Formula & Case & Method & Remark & Stable defect charge at the n-type limit of the Si gap (EF = E_CBM) [e] \\
\hline
Si monovacancy near the interface between Si₄O₅N₂ and Si(001) & 0.6 Å into the Si from interface 2, at a site bonded to 2 O + 2 Si & hybrid DFT (HSE06) & one site in one model; shallow levels aren't counted; a nearby site is lower; a lower state of another sort isn't counted; the defect moves or rebonds away from this site; includes a wider rearrangement of the stack; probably a metastable form & -2 \\